Simulation summary

Compound; Theory; Interfacial energy γ [J/m2]; Ideal work of adhesion [J/m2]
interface between copper and molybdenum; DFT (r2SCAN); 1.02; 3.59